Simulation summary

| formula | theory | remark | reaction energy (each species adsorbed separately) [eV] |
|---|---|---|---|
| dissociation of CHOH* into CH* and OH* on Mo/N-terminated β-Mo2N(001) | RPBE//rev-vdW-DF2 | not checked against measurements; the program warned about an electronic state | -1.69 |